Simulation summary

Crystal, Symmetry, Case, Functional, Remark, Apparent carrier concentration from the magnitude of the mean Hall coefficient at 295 K [×10²² cm⁻³], Hall mobility per nanometre of carrier mean free path (T = 295 K) [cm2/V·s]
Ta2NiSe7 (tantalum nickel selenide), C2/m, "r2SCAN-relaxed structure, b < a < c", r²SCAN + Boltzmann transport with a constant mean free path, "this method missed its lab check; without dispersion, so weakly bound layers or chains may lie too far apart; so anisotropic that a polycrystal's value can lie far from the mean", 0.154, 2.94